orthorhombic AlInGa2As3Sb in Amm2, +4.5% biaxial strain parallel to (001), zero out-of-plane strain by r²SCAN+SOC => elastic strain energy 40.83 meV atom⁻¹, mean in-plane stress σ∥ (positive = tensile) 5.120 GPa
Mg2SSe in I-42d, -1% biaxial strain in the (001) plane by PET-OMAD-S+D3(BJ) (machine-learned potential) => elastic strain energy 0.554 meV atom⁻¹, mean in-plane stress σ∥ (positive = tensile) -0.382 GPa
trigonal Cd3HgSTe3 in P3m1, -1% uniaxial deformation along [11-20] by DFT (r2SCAN) => elastic strain energy 0.406 meV atom⁻¹, axial stress under uniaxial loading (tensile positive) -0.400 GPa
tetragonal GeSi3 in I-42d, -3% uniaxial deformation along [100] by DFT (r2SCAN) => elastic strain energy 7.375 meV atom⁻¹, axial stress under uniaxial loading (tensile positive) -3.710 GPa
trigonal AlSiP in P3m1, -3% equibiaxial strain in (0001) by DFT (r2SCAN) => elastic strain energy 25.47 meV atom⁻¹, mean in-plane stress σ∥ (positive = tensile) -6.903 GPa
trigonal TiSnS4 in P-3m1, +2.25% equibiaxial strain in (0001) by rev-vdW-DF2 => elastic strain energy 9.724 meV atom⁻¹, mean in-plane stress σ∥ (positive = tensile) 3.220 GPa
A7 antimony, +3.38% [1-100]/[0001] shear strain by PET-OMAD-S (machine-learned potential) => elastic strain energy 3.268 meV atom⁻¹, shear stress 1.026 GPa
tetragonal RbMgTlF4 in I4mm, +1.2% equibiaxial strain in (001) by PET-OMat-S (machine-learned potential) => elastic strain energy 1.201 meV atom⁻¹, mean in-plane stress σ∥ (positive = tensile) 0.919 GPa